Simulation summary

| Crystal | Symmetry | Functional | Result |
|---|---|---|---|
| Gd2MoO6 | I4_1/acd | r2SCAN+U, with HSE06's ε∞ | highest Γ-point phonon frequency including LO–TO splitting 922 1/cm; static birefringence 0.549 |
| Na5Fe3Sb2O10 | P1 | r2SCAN+U, with HSE06's ε∞ | highest Γ-point phonon frequency including LO–TO splitting 653 1/cm; static birefringence 1.71 |
| Mg2MnWO6 | R3 | r2SCAN+U, with HSE06's ε∞ | highest Γ-point phonon frequency including LO–TO splitting 808 1/cm; maximum refractive index n over all polarization directions 2.07 |
| Li4CoMn3(PO4)4 | Pm | r2SCAN+U, with HSE06's ε∞ | highest Γ-point phonon frequency including LO–TO splitting 1170 1/cm; static birefringence 0.309 |
| nickel(II) tungstate | P2/c | r2SCAN+U, with HSE06's ε∞ | highest Γ-point phonon frequency including LO–TO splitting 902 1/cm |
| Al4V2O9 | P-3c1 | r2SCAN+U, with HSE06's ε∞ | highest Γ-point phonon frequency including LO–TO splitting 847 1/cm |
| Gd3ScO6 | Cmc2_1 | r2SCAN, with HSE06's ε∞ | highest Γ-point phonon frequency including LO–TO splitting 684 1/cm; static birefringence 0.38 |
| Gd3YO6 | R-3 | r2SCAN, with HSE06's ε∞ | highest Γ-point phonon frequency including LO–TO splitting 614 1/cm |
| Mn4O7 | P-1 | r2SCAN, with HSE06's ε∞ | highest Γ-point phonon frequency including LO–TO splitting 818 1/cm; static birefringence 0.564 |
| YWO4 | Cmmm | r2SCAN+U, with HSE06's ε∞ | highest Γ-point phonon frequency including LO–TO splitting 859 1/cm |
| Fe11O12 | P-1 | r2SCAN+U, with HSE06's ε∞ | highest Γ-point phonon frequency including LO–TO splitting 607 1/cm; maximum refractive index n over all polarization directions 2.50 |
| LuMoO4 | P2/c | r2SCAN, with HSE06's ε∞ | highest Γ-point phonon frequency including LO–TO splitting 853 1/cm |
| Li4Co3Sn3Nb2O16 | Cm | r2SCAN+U, with HSE06's ε∞ | highest Γ-point phonon frequency including LO–TO splitting 807 1/cm |
| Gd5Y3O12 | C2 | r2SCAN, with HSE06's ε∞ | highest Γ-point phonon frequency including LO–TO splitting 608 1/cm |
| Mn2FeCr3O8 | R-3m | r2SCAN+U, with HSE06's ε∞ | highest Γ-point phonon frequency including LO–TO splitting 685 1/cm; 1/ε_∞ − 1/ε_0 0.1224 |
| SrCaCuO3 | Imm2 | r2SCAN+U, with HSE06's ε∞ | highest Γ-point phonon frequency including LO–TO splitting 668 1/cm; static birefringence 1.03 |
| NiMnP2O7 | C2 | r2SCAN+U, with HSE06's ε∞ | highest Γ-point phonon frequency including LO–TO splitting 1219 1/cm |
| CuMo2O7 | P2/c | r2SCAN+U, with HSE06's ε∞ | highest Γ-point phonon frequency including LO–TO splitting 1007 1/cm; maximum refractive index n over all polarization directions 1.95 |
| Zr15VO32 | P1 | r2SCAN, with HSE06's ε∞ | highest Γ-point phonon frequency including LO–TO splitting 820 1/cm |
| AlVO3 | R-3 | r2SCAN+U, with HSE06's ε∞ | highest Γ-point phonon frequency including LO–TO splitting 821 1/cm; maximum refractive index n over all polarization directions 2.11 |
| gadolinium molybdate | C2/c | r2SCAN+U, with HSE06's ε∞ | highest Γ-point phonon frequency including LO–TO splitting 966 1/cm; static birefringence 0.569 |
| MgNiP2O7 | C2 | r2SCAN+U, with HSE06's ε∞ | highest Γ-point phonon frequency including LO–TO splitting 1242 1/cm |
| garnet-type Co3Al2Si3O12 | - | r2SCAN+U, with HSE06's ε∞ | highest Γ-point phonon frequency including LO–TO splitting 1039 1/cm; 1/ε_∞ − 1/ε_0 0.237 |
| Rb2V3O8 | P4bm | r2SCAN+U, with HSE06's ε∞ | highest Γ-point phonon frequency including LO–TO splitting 1050 1/cm; static birefringence 0.66 |
| NiV2O6 | P-1 | r2SCAN+U, with HSE06's ε∞ | highest Γ-point phonon frequency including LO–TO splitting 1038 1/cm; static birefringence 1.07 |
| LiFeGe2O6 | C2/c | r2SCAN+U, with HSE06's ε∞ | highest Γ-point phonon frequency including LO–TO splitting 909 1/cm |
| A-site-ordered perovskite NdCu3Fe4O12 | - | r2SCAN+U, with PBEsol+U's ε∞ | highest Γ-point phonon frequency including LO–TO splitting 599 1/cm |
| Ca2Mo3O8 | P-1 | r2SCAN+U, with HSE06's ε∞ | highest Γ-point phonon frequency including LO–TO splitting 739 1/cm; static birefringence 1.01 |
| CrTiO3(OH) | Pmc21 | r2SCAN+U, with HSE06's ε∞ | highest Γ-point phonon frequency including LO–TO splitting 3681 1/cm |
| GdCuO3 | R-3c | r2SCAN+U, with HSE06's ε∞ | highest Γ-point phonon frequency including LO–TO splitting 663 1/cm; maximum refractive index n over all polarization directions 3.15 |
| Ca3AgHf3F20 | P6_3/m | r2SCAN, with HSE06's ε∞ | highest Γ-point phonon frequency including LO–TO splitting 635 1/cm |
| Nd3FeO6 | Cmc21 | r2SCAN, with HSE06's ε∞ | highest Γ-point phonon frequency including LO–TO splitting 655 1/cm; static birefringence 0.085 |